[HSE06] free-standing 2H-MoTe2 monolayer with Au at the Mo site (remark: a lower bound, as the guest's own compounds aren't counted; not checked against measurements): neutral defect formation energy (Mo-rich, Au from fcc Au) = 3.50 eV, neutral defect formation energy (Te-rich, Au from fcc Au) = 2.50 eV
[r²SCAN+rVV10] N_S in free-standing monolayer 1T-HfS2 (remark: depends on the cell's size; a lower bound, as the guest's own compounds aren't counted; not checked against measurements): ΔEf, neutral charge state, Hf-rich, N supplied by N2 gas = -0.95 eV, ΔEf, neutral charge state, S-rich, N supplied by N2 gas = 1.65 eV
[rev-vdW-DF2] Au adatom on freestanding monolayer 2H-MoS2 under 2% biaxial tensile strain (remark: not checked against measurements): E^f[D^0] with fcc Au as the Au reservoir = 2.45 eV
[r²SCAN+rVV10] free-standing 2H-MoSe2 monolayer with I at the Se site (remark: a lower bound, as the guest's own compounds aren't counted; not checked against measurements): E_f(q = 0), Mo-rich, μ_I = μ(solid I) = 0.99 eV, E_f(q = 0), Se-rich, μ_I = μ(solid I) = 2.01 eV
[r²SCAN+rVV10] OH group replacing one Se atom in a suspended 1T-SnSe2 monolayer (remark: depends on the cell's size; not checked against measurements): formation energy when neutral (from O2 gas, H2 gas and solid Se) = -1.96 eV
[HSE06] vacancy on an outer site of N in free-standing monolayer WSi2N4 (remark: not checked against measurements): E_form (neutral, from N2 gas) = 5.54 eV
[rev-vdW-DF2] adatom of W on free-standing monolayer WS2 (2H) under 2% biaxial compression (remark: the same atoms are lower as another defect; not checked against measurements): E^f[D^0] with bcc W as the W reservoir = 7.16 eV, ΔEf, neutral charge state, W-rich conditions = 7.16 eV, ΔEf, neutral charge state, S-rich conditions = 9.61 eV
[HSE06] In_Ga defect in a free-standing GaSe monolayer (remark: a lower bound, as the guest's own compounds aren't counted; not checked against measurements): E_f(q = 0), Ga-rich, μ_In = μ(solid In) = 0.24 eV, E_f(q = 0), Se-rich, μ_In = μ(solid In) = -1.18 eV
[rev-vdW-DF2] Zn on B's site in free-standing monolayer h-BN (remark: depends on the cell's size; not checked against measurements): formation energy when neutral (from hcp Zn and α-B) = 6.59 eV
[HSE06] Zr_Se in free-standing monolayer 1T-ZrSe2 (remark: depends on the cell's size; the same atoms are lower as another defect; not checked against measurements): formation energy when neutral (from hcp Zr and solid Se) = 4.09 eV, ΔEf, neutral charge state, Zr-rich conditions = 1.74 eV, ΔEf, neutral charge state, Se-rich conditions = 8.79 eV
[HSE06] a vacancy of Se in free-standing monolayer GeSe (puckered) (remark: not checked against measurements): formation energy in the neutral charge state (μ_Se from bulk Se) = 1.98 eV, ΔEf, neutral charge state, Ge-rich conditions = 1.62 eV, ΔEf, neutral charge state, Se-rich conditions = 1.98 eV
[rev-vdW-DF2] complex of Mo_W and a nearby H adatom in unsupported monolayer 2H-WSe2 (remark: the same atoms are lower as another defect; a lower bound, as the guest's own compounds aren't counted; not checked against measurements): energy of formation of the uncharged defect in tungsten-rich conditions, with molybdenum referred to body-centred cubic Mo and hydrogen to gaseous H2 = 1.44 eV, energy of formation of the uncharged defect in selenium-rich conditions, with molybdenum referred to body-centred cubic Mo and hydrogen to gaseous H2 = -0.04 eV
[rev-vdW-DF2] C_S defect in a free-standing GaS monolayer (remark: a lower bound, as the guest's own compounds aren't counted; not checked against measurements): E_form (neutral), Ga-rich, C from graphite = 2.94 eV, E_form (neutral), S-rich, C from graphite = 4.22 eV
[rev-vdW-DF2] N on As's site in free-standing monolayer arsenene (buckled honeycomb) (remark: not checked against measurements): E_f(q = 0), N2 gas and solid As references = 1.58 eV, formation energy when neutral (with As from the monolayer itself and the rest from the elements) = 1.71 eV
[r²SCAN+rVV10] interstitial Ti inside the layer of free-standing monolayer InSe (remark: the same atoms are lower as another defect; not checked against measurements): formation energy of the neutral defect relative to hcp Ti = 2.02 eV
[HSE06] S at the Se site of monolayer PdSe2 in the pentagonal phase (free-standing) (remark: a hybrid suits the metal reservoir poorly; not checked against measurements): formation energy when neutral (from α-S and solid Se) = 0.07 eV
[r²SCAN+rVV10] Ti adsorbed on a freestanding phosphorene monolayer (remark: the same atoms are lower as another defect; not checked against measurements): formation energy of the neutral defect relative to hcp Ti = 1.56 eV
[r²SCAN+rVV10] Te interstitial inside the layer of free-standing monolayer 2H-WTe2 (remark: the same atoms are lower as another defect; not checked against measurements): formation energy in the neutral charge state (μ_Te from bulk Te) = 3.55 eV
[HSE06] Br_S in free-standing monolayer 1T-PtS2 (remark: a hybrid suits the metal reservoir poorly; not checked against measurements): neutral-defect formation energy with μ_Br from solid Br and μ_S from α-S = 0.90 eV
[HSE06] Pd_ads on free-standing monolayer penta-PdS2 (remark: a hybrid suits the metal reservoir poorly; not checked against measurements): E^f[D^0] with fcc Pd as the Pd reservoir = 1.35 eV, ΔEf, neutral charge state, S-rich conditions = 2.64 eV, ΔEf, neutral charge state, Pd-rich conditions = 1.35 eV
[rev-vdW-DF2] 1T-SnS2 (monolayer, free-standing), defect: Hf adatom (remark: depends on the cell's size; a carrier spreads over the cell; the same atoms are lower as another defect; not checked against measurements): formation energy of the neutral defect relative to hcp Hf = -0.70 eV
[r²SCAN+rVV10] S_Sn in free-standing puckered monolayer SnS (remark: the same atoms are lower as another defect; not checked against measurements): formation energy when neutral (from α-S and α-Sn) = 1.85 eV, ΔEf, neutral charge state, Sn-rich conditions = 2.62 eV, ΔEf, neutral charge state, S-rich conditions = 1.08 eV
[rev-vdW-DF2] O vacancy (V_O) in an unsupported BiOCl monolayer (remark: not checked against measurements): E_form (neutral, from O2 gas) = 3.96 eV
[rev-vdW-DF2] a vacancy of S in free-standing monolayer 1T-ZrS2 (remark: depends on the cell's size; not checked against measurements): neutral-defect formation energy with μ_S from α-S = 2.78 eV, ΔEf, neutral charge state, Zr-rich conditions = 0.43 eV, ΔEf, neutral charge state, S-rich conditions = 2.78 eV